DFT results

| Formula | Space group | System | Functional | Remark | Result |
|---|---|---|---|---|---|
| originally adsorbate-free amorphous HfO2 following an uptake of 10.0 HCl per nm² | - | removal of one surface atom as HfCl4(g), 1.20 nm² cell | RPBE//r2SCAN+rVV10 | not checked against measurements; a rebuilt layer, which a real surface needn't reach; an upper bound; one patch of a glass that a learned potential made | minimum removal energy over the sites sampled, any ligands coming from the surface -0.02 eV |
| Mg-Zr co-doped wurtzite Al0.75Sc0.25N with 8.33% Mg and 8.33% Zr on the cation sites | - | stress-free, one quasi-random Al28Sc12Zr4Mg4N48 cell | r2SCAN+rVV10 | not checked against measurements | cell parameter a 3.301 angstrom; c 4.995 angstrom |
| gaseous [LiI]2 | - | name: lithium iodide dimer | ωB97X-D3(BJ) | - | Li–Li separation 2.740 angstrom; minimum Li-I distance 2.528 angstrom |
| B on Si's site with added H near the interface of SiO2 on Si(001) | - | 3.7 Å into the Si from interface 1 | HSE06 | one site in one model; one charge is only metastable; the passivant doesn't stay bonded at the defect; its depth differs with its charge; this method missed its lab check | thermodynamic transition level ε(0/-1) relative to the Si valence band maximum 1.32 eV; thermodynamic transition level ε(-1/-2) relative to the Si valence band maximum 1.42 eV |
| hydrogenated amorphous silicon carbonitride (SiCN:H) with 39% H (modelled as Si36N22C28H54) | - | reaction Si-N + H2S → Si-SH + H-N of one molecule with one Si-N bond, at one 1.75 Å bond picked as typical, with the attacked Si bonded to 1 N and 3 C, and the leaving N to 3 Si at angles of 119° and 143° to the bond, at the transition state | r2SCAN+rVV10 | the glass is a bond-switching model | imaginary frequency ν‡ with the rest of the glass network frozen 1437 1/cm; separation between the Si under attack and the departing N 1.85 angstrom; d(Si–S) between the attacked atom and the S from the molecule 2.43 angstrom; d(S_molecule–H_transferred) 1.72 angstrom; leaving N–transferred H separation 1.45 angstrom |
| surface reaction TiF4_ads + Al_ads → TiF3_ads + AlF_ads on Al-terminated Al3Ti(110) | - | - | optB88-vdW//rev-vdW-DF2 | this method puts whole depositions too far uphill | ΔEr (each adsorbed species calculated separately) 0.53 eV |
| hafnium nitride (HfN) | Fm-3m | hydrogen atoms randomly occupying nitrogen lattice sites, 5.8 per 100 lattice sites, or 12% of the N sites, atoms at rest, averaged over directions | r2SCAN + Kubo-Greenwood on PBEsol geometries | not checked against measurements | residual resistivity ρ0 66.6 uOhm cm; residual resistivity per unit defect concentration 12 μΩ cm per % of sites |
| gas-phase dissociation Zr(NH2)(NMe2)2 → Zr(NH2)(NMe2) + NMe2 | - | - | r2SCAN-D4//ωB97X-D3(BJ) | not checked against measurements; a ground state's spin is unsure | bond dissociation energy at 0 K 3.83 eV |
| HF + SiCl3(OH) reaction yielding HCl + SiFCl2(OH) in water | - | undissociated molecules at 1 mol/L in pure water, no explicit solvent | ωB97M-V/SMD//B3LYP-D4 | checked against only a few measurements; the continuum hydrates HF too weakly | ΔG of reaction (25 °C) -43.6 kJ/mol; electronic energy of reaction -39.4 kJ/mol |
| tetragonal (P42/nmc) Hf0.5Zr0.5O2 with Te on 12.5% of the cation sites | - | stress-free, one quasi-random Hf14Zr14Te4O64 cell | r2SCAN+rVV10 | the tetragonal cell is distorted, and is tetragonal only on average | O effective coordination number 3.2; mean bond distance of O to its bonded neighbours 2.132 angstrom |
| amorphous InGaZnO4 with 0.9 oxygen atoms per nm² of its clean surface exchanged for chlorine at 2 Cl per O | - | reaction O(surface) + Cl2(g) → 2 Cl(surface) + 1/2 O2(g), 1.16 nm² cell | HSE06//r2SCAN+rVV10 | not checked against measurements; one patch of a glass that a learned potential made | mean energy change of the reaction on going from zero to this coverage -2.16 eV |
| fcc Ir | Fm-3m | H migration by the interstitial mechanism, path: the lowest for long-range travel | GGA-PBEsol | - | migration barrier 0.42 eV |
| LaLuO3 (perovskite) | - | (001) film at 0% biaxial strain, space group Pnma, pseudocubic axes a ≤ b | PBEsol on r2SCAN+rVV10 geometries | this method missed its lab check | ion-clamped dielectric constant in the a direction 4.71; b-axis optical permittivity 4.52; high-frequency relative permittivity parallel to the c axis 4.71 |
| titanium (Ti) | P63/mmc | interstitial fluorine (F_i) diffusion | r²SCAN | not checked against measurements | migration barrier for 3D diffusion without ZPE correction 1.52 eV; migration energy for three-dimensional diffusion including zero-point energy 1.51 eV |
| an isolated pair of neutral Lu and Au atoms | - | lowest electronic state found, relative to the separate atoms | scalar-relativistic PBE0 | not checked against measurements | potential energy of interaction with the atoms 1 Å apart 290.2 eV; potential energy of interaction with the atoms 1.1 Å apart 178.9 eV; potential energy of interaction with the atoms 1.2 Å apart 112.1 eV; potential energy of interaction with the atoms 1.3 Å apart 70.96 eV; potential energy of interaction with the atoms 1.4 Å apart 44.92 eV; potential energy of interaction with the atoms 1.5 Å apart 28.23 eV |
| 3C-silicon carbide | - | V_Si-V_C associate, 3C polytype, charge 0, spin 1, about C3v symmetry, nucleus: Si with 4 C at 1.83 to 1.91 Å, 1.83 Å from the atom with the most spin, mean of 6 alike | HSE06 | the isotropic part lacks core polarization | eigenvalue of A(²⁹Si) closest to zero 9.62 MHz; ²⁹Si A-tensor principal component of second-largest magnitude 10.8 MHz; ²⁹Si principal hyperfine coupling constant of largest magnitude 11.5 MHz |
| rhodium aluminide (RhAl) | Pm-3m | (111)-oriented surface, 15.5 Å slab, with a stepped cut in a cell of 4.21 × 7.29 Å | r²SCAN | - | workfunction 4.69 eV |
| amorphous In-Ga-Zn oxide (In:Ga:Zn = 2:1:3) | - | Zn atom (bonded to 4 O; 3.64 Å from the defect) at an O vacancy (charge +2; the missing O was bonded to 1 In and 2 Zn; nearest metals Zn at 2.2 Å, Zn at 2.3 Å, In at 2.4 Å, Zn at 3.1 Å and In at 3.1 Å) | r²SCAN | such values missed their lab check; a learned potential made the glass | ⁶⁷Zn quadrupole coupling constant (C_Q) 20.0 MHz; asymmetry ηQ of the quadrupole coupling tensor 0.81 |
| MeNH2 adsorbed on Ru(0001), with a full layer of H in fcc hollows | - | coverage 0.99 per nm², intact | RPBE | not checked against measurements | E_ads (negative for stable adsorption) -0.01 eV |
| PZT 50/50 (Pb2ZrTiO6) | R3m | Cu_Ti center | r²SCAN | this charge state isn't settled | distance between Cu and its nearest neighbor O in the +1 charge state 1.92 angstrom; copper displacement from the lattice site in the +1 charge state 0.30 angstrom; distance between Cu and its nearest neighbor O in the -1 charge state 1.99 angstrom; copper displacement from the lattice site in the -1 charge state 0.09 angstrom; distance between Cu and its nearest neighbor O in the -2 charge state 1.97 angstrom; copper displacement from the lattice site in the -2 charge state 0.06 angstrom |
| gaseous Mo(C6H6)(CO)3 | - | - | ωB97M-V//PBE0-D3(BJ) | - | ground-state spin multiplicity, M = 2S + 1 1 |
| amorphous GaZnO_x (Ga/Zn = 5/1) | - | Zn atom (bonded to 3 O; to 4 O without the defect; 3.23 Å from the defect) at an O vacancy holding two H (charge +2; as one H on metal and a hydroxyl; the missing O was bonded to 2 Ga and 2 Zn; nearest metals Ga at 1.8 Å, Zn at 2.2 Å, Ga at 2.3 Å, Zn at 2.5 Å and Ga at 3.2 Å) | r²SCAN | such values missed their lab check; a learned potential made the glass | ⁶⁷Zn quadrupole coupling constant (C_Q) 45.5 MHz; asymmetry ηQ of the quadrupole coupling tensor 0.07 |
| diamond cubic Si | Fd-3m | interstitial Fe next to interstitial H, net spin 2 μB at charge +1 and 3 μB at charge 0, in a metastable form at charge +1 | HSE06 | such barriers missed their lab check, and real ones can be far lower | Marcus electron-capture barrier, q = +1 1.87 eV; classical barrier for hole capture at charge state 0 (configuration-coordinate diagram) 0.03 eV; Marcus barrier for valence-band hole capture by the 0 charge state 0.03 eV |
| substitutional In at a top-layer Si site of the Si-terminated tetragonal WSi2(112) surface | - | - | rev-vdW-DF2 | - | h_In above the clean-surface top atomic plane 0.58 angstrom; deviation of the indium atom from the regular lattice position 0.59 angstrom; d_min(In–W) 2.83 angstrom; d_min(In–Si) 2.87 angstrom; In Bader charge 0.32 e; greatest distance moved by a host atom 0.14 angstrom |